First-principles data

Within DFT (r2SCAN), an O atom (bonded to 2 In and 1 Ga; 2.96 Å from the defect) at an O vacancy holding one H (charge -1; as H on metal; the missing O was bonded to 2 In and 1 Ga; nearest metals Ga at 2.0 Å, In at 2.7 Å, In at 3.0 Å, In at 3.1 Å and In at 3.4 Å) in amorphous In-Ga-Zn oxide (In:Ga:Zn = 10:1:1) (remark: not checked against measurements; a learned potential made the glass; it may ionize in a larger cell; metals trap two of the electrons, and in HSE06 such forms are almost never as stable as charge +1; includes a lasting rearrangement of the glass; without the cell's charged background, about 0.2 eV higher per unit of positive charge; with the core hole its sign may differ) is found to have an initial-state ΔBE(O 1s) vs. the O mean in the defect-free film of 0.01 eV and a ΔEB(O 1s, initial state) with respect to the same site in the defect-free cell of 0.12 eV. An O atom (bonded to 3 In and 1 Ga; 3.47 Å from the defect) at interstitial H (charge +1; as a hydroxyl; nearest metals In at 2.5 Å, In at 2.7 Å, Ga at 2.7 Å, Ga at 2.9 Å and In at 3.1 Å) in amorphous-phase InGaZnO₄ was studied in DFT (r2SCAN) (remark: not checked against measurements; a learned potential made the glass; without the cell's charged background, about 0.2 eV higher per unit of positive charge; with the core hole its sign may differ), where its initial-state ΔBE(O 1s) vs. the O mean in the defect-free film equals 0.01 eV and its ΔEB(O 1s, initial state) with respect to the same site in the defect-free cell equals 0.19 eV. An O atom (bonded to 1 In and 3 Zn; 3.13 Å from the defect) at interstitial H (charge -1; as H on metal; nearest metals Zn at 1.7 Å, In at 1.9 Å, Zn at 2.6 Å, Zn at 2.8 Å and Zn at 3.2 Å) in a-In-Zn-O (cation ratio In:Zn = 1:3) was studied in DFT (r2SCAN) (remark: not checked against measurements; a learned potential made the glass; usually not the lowest form at this charge; without the cell's charged background, about 0.2 eV higher per unit of positive charge; with the core hole its sign may differ), where its initial-state ΔBE(O 1s) vs. the O mean in the defect-free film equals -0.15 eV and its ΔEB(O 1s, initial state) with respect to the same site in the defect-free cell equals -0.01 eV. Within DFT (r2SCAN), an O atom (bonded to 1 In and 2 Ga; 2.66 Å from the defect) at interstitial H (charge -1; as a hydroxyl; nearest metals Ga at 2.4 Å, In at 2.4 Å, Ga at 2.6 Å, Ga at 2.7 Å and Ga at 3.3 Å) in non-crystalline In–Ga–Zn oxide with [In]:[Ga]:[Zn] = 1:4:1 (remark: not checked against measurements; a learned potential made the glass; metals trap two of the electrons, and in HSE06 such forms are almost never as stable as charge +1; includes a lasting rearrangement of the glass; without the cell's charged background, about 0.2 eV higher per unit of positive charge; with the core hole its sign may differ) is found to have an initial-state ΔBE(O 1s) vs. the O mean in the defect-free film of 0.14 eV and a ΔEB(O 1s, initial state) with respect to the same site in the defect-free cell of 0.34 eV. Within DFT (r2SCAN), an O atom (of a hydroxyl; neighbours Zn at 2.01 Å (which has 4 O), Zn at 2.05 Å (5 O), In at 2.25 Å (4 O); H at 0.978 Å; 0.98 Å from the defect) at interstitial H (charge -1; as a hydroxyl; nearest metals Zn at 2.3 Å, Ga at 2.5 Å, Zn at 2.6 Å, In at 2.8 Å and Zn at 2.9 Å) in non-crystalline In–Ga–Zn oxide with [In]:[Ga]:[Zn] = 4:2:3 (remark: not checked against measurements; a learned potential made the glass; it may ionize in a larger cell; metals trap two of the electrons, and in HSE06 such forms are almost never as stable as charge +1; includes a lasting rearrangement of the glass; without the cell's charged background, about 0.2 eV higher per unit of positive charge; with the core hole its sign may differ) is found to have an initial-state ΔBE(O 1s) vs. the O mean in the defect-free film of 0.53 eV and a ΔEB(O 1s, initial state) with respect to the same site in the defect-free cell of 0.87 eV. An O atom (bonded to 3 In and 1 Ga; 2.72 Å from the defect) at an O vacancy holding two H (charge 0; as two H on metals; the missing O was bonded to 1 In and 2 Ga; nearest metals Ga at 1.9 Å, Ga at 2.0 Å, In at 2.3 Å, In at 3.2 Å and Ga at 3.2 Å) in a-In-Ga-O (cation ratio In:Ga = 3:1) was studied in DFT (r2SCAN) (remark: not checked against measurements; a learned potential made the glass; with the core hole its sign may differ), where its initial-state ΔBE(O 1s) vs. the O mean in the defect-free film equals -0.22 eV and its ΔEB(O 1s, initial state) with respect to the same site in the defect-free cell equals 0.04 eV. Within DFT (r2SCAN), an O atom (bonded to 3 Ga and 1 Zn; 2.53 Å from the defect) at an O vacancy holding one H (charge +1; as H on metal; the missing O was bonded to 3 Ga; nearest metals Ga at 1.8 Å, Ga at 2.2 Å, Ga at 2.4 Å, Ga at 3.3 Å and Ga at 3.5 Å) in a-Ga-Zn-O (cation ratio Ga:Zn = 5:1) (remark: not checked against measurements; a learned potential made the glass; without the cell's charged background, about 0.2 eV higher per unit of positive charge; with the core hole its sign may differ) is found to have an initial-state ΔBE(O 1s) vs. the O mean in the defect-free film of 0.53 eV and a ΔEB(O 1s, initial state) with respect to the same site in the defect-free cell of 0.24 eV. Within DFT (r2SCAN), an O atom (bonded to 3 Ga; 3.30 Å from the defect) at an O vacancy (charge 0; the missing O was bonded to 2 Ga; nearest metals Ga at 1.3 Å, Ga at 1.6 Å, Ga at 3.0 Å, Ga at 3.5 Å and Ga at 3.7 Å) in amorphous-phase Ga₂O₃ (remark: not checked against measurements; a learned potential made the glass; includes a lasting rearrangement of the glass; with the core hole its sign may differ) is found to have an initial-state ΔBE(O 1s) vs. the O mean in the defect-free film of -0.76 eV and a ΔEB(O 1s, initial state) with respect to the same site in the defect-free cell of -0.18 eV. Within DFT (r2SCAN), an O atom (bonded to 3 In and 1 Ga; 3.65 Å from the defect) at interstitial H (charge +1; as a hydroxyl; nearest metals In at 2.7 Å, In at 2.7 Å, In at 2.8 Å, In at 3.2 Å and Ga at 3.4 Å) in non-crystalline In–Ga–Zn oxide with [In]:[Ga]:[Zn] = 2:1:1 (remark: not checked against measurements; a learned potential made the glass; without the cell's charged background, about 0.2 eV higher per unit of positive charge; with the core hole its sign may differ) is found to have an initial-state ΔBE(O 1s) vs. the O mean in the defect-free film of 0.42 eV and a ΔEB(O 1s, initial state) with respect to the same site in the defect-free cell of 0.25 eV. An O atom (bonded to 3 In; 3.67 Å from the defect) at interstitial H (charge -1; as a hydroxyl; nearest metals In at 2.5 Å, In at 2.5 Å, In at 2.6 Å, In at 2.8 Å and In at 2.8 Å) in amorphous-phase In₂O₃ was studied in DFT (r2SCAN) (remark: not checked against measurements; a learned potential made the glass; it may ionize in a larger cell; metals trap two of the electrons, and in HSE06 such forms are almost never as stable as charge +1; includes a lasting rearrangement of the glass; without the cell's charged background, about 0.2 eV higher per unit of positive charge; with the core hole its sign may differ), where its initial-state ΔBE(O 1s) vs. the O mean in the defect-free film equals -0.55 eV and its ΔEB(O 1s, initial state) with respect to the same site in the defect-free cell equals -0.01 eV. Within DFT (r2SCAN), an O atom (bonded to 4 Zn; 3.27 Å from the defect) at interstitial H (charge -1; as a hydroxyl; nearest metals Zn at 2.2 Å, Zn at 2.3 Å, In at 2.5 Å, Zn at 2.7 Å and Zn at 2.9 Å) in non-crystalline In–Ga–Zn oxide with [In]:[Ga]:[Zn] = 1:1:4 (remark: not checked against measurements; a learned potential made the glass; metals trap two of the electrons, and in HSE06 such forms are almost never as stable as charge +1; includes a lasting rearrangement of the glass; without the cell's charged background, about 0.2 eV higher per unit of positive charge; with the core hole its sign may differ) is found to have an initial-state ΔBE(O 1s) vs. the O mean in the defect-free film of 0.01 eV and a ΔEB(O 1s, initial state) with respect to the same site in the defect-free cell of 0.16 eV. An O atom (bonded to 3 In; 3.12 Å from the defect) at interstitial H (charge -1; as a hydroxyl; nearest metals Zn at 2.5 Å, In at 2.6 Å, In at 2.8 Å, In at 2.9 Å and In at 2.9 Å) in amorphous In-Zn oxide (In:Zn = 5:1) was studied in DFT (r2SCAN) (remark: not checked against measurements; a learned potential made the glass; it may ionize in a larger cell; metals trap two of the electrons, and in HSE06 such forms are almost never as stable as charge +1; includes a lasting rearrangement of the glass; without the cell's charged background, about 0.2 eV higher per unit of positive charge; with the core hole its sign may differ), where its initial-state ΔBE(O 1s) vs. the O mean in the defect-free film equals -0.09 eV and its ΔEB(O 1s, initial state) with respect to the same site in the defect-free cell equals -0.13 eV.